DFT results

| compound | symmetry | method | remark | result |
|---|---|---|---|---|
| tetragonal Ba₄Ca₃ intermetallic | I4/mmm | r²SCAN | - | stiffness coefficient c11 18.0 GPa; stiffness coefficient c12 8.5 GPa; stiffness coefficient c13 8.9 GPa; stiffness coefficient c33 16.0 GPa; stiffness coefficient c44 11.2 GPa; stiffness coefficient c66 10.5 GPa |
| Na2ErSbS4 | P2/m | r²SCAN | 4f levels left out | E above hull 29 meV atom⁻¹; density 4.28 g/cm3; formation energy with SOC -1.445 eV atom⁻¹ |
| Ba2AgAl4Ge3 | P-4m2 | r²SCAN | - | real part of the dielectric constant at a wavelength of 633 nm 3.2; dielectric loss factor ε″ at 633 nm wavelength 19 |
| rhombohedral lanthanum chromium sulfide (LaCr₆S₈) | R3̄ | r²SCAN | - | B/G 1.76; longitudinal sound velocity 5.28 km s⁻¹; transverse sound velocity 3.00 km s⁻¹; average sound velocity 3.34 km s⁻¹; Debye characteristic temperature 375 K; κ_L,min 0.90 W/(m K) |
| orthorhombic Sn₂SeS | Pmn2₁ | r2SCAN+rVV10 | - | stiffness coefficient c44 23.3 GPa; stiffness coefficient c55 36.7 GPa; stiffness coefficient c66 23.1 GPa |
| hexagonal titanium iridium boride (TiIr₃B₄) | P6₃/m | r²SCAN | - | free-carrier plasma frequency 2.72 eV; root mean square (RMS) electron velocity on the Fermi surface 2.55 ×10⁵ m/s; λ × ρ_0 19.1 ×10⁻¹⁶ Ω m²; lowest free-carrier plasma energy 2.22 eV; highest plasma frequency ω_p in any direction 3.51 eV; resistivity–mean free path product along the best axis 12.3 ×10⁻¹⁶ Ω m² |
| hexagonal thallium calcium bromide (Tl₅Ca₃Br₁₂) | P6̄2m | r2SCAN+rVV10 | - | computed band gap E_g 0.00 eV |
| Mo4GaSiC2 | P-6m2 | r²SCAN | - | cell volume per atom 13.1 Å^3/atom |
| triclinic radium ruthenium oxide (Ra₂Ru₇O₁₈) | P1̄ | r²SCAN | - | cell volume per atom 12.3 Å^3/atom |
| monoclinic Sc₆C₂NS₃ | C2/m | r²SCAN | - | free-carrier plasma frequency 3.46 eV; root mean square (RMS) electron velocity on the Fermi surface 6.26 ×10⁵ m/s; λ × ρ_0 26.0 ×10⁻¹⁶ Ω m²; lowest free-carrier plasma energy 3.12 eV; highest plasma frequency ω_p in any direction 3.65 eV; resistivity–mean free path product along the best axis 23.7 ×10⁻¹⁶ Ω m² |
| monoclinic SbAs₃Te₆ | P2₁/m | r2SCAN+rVV10 | - | stiffness coefficient c46 9.7 GPa |
| tetragonal AmMo₂Si₂C | P4/mmm | r²SCAN | - | cell volume per atom 15.8 Å^3/atom |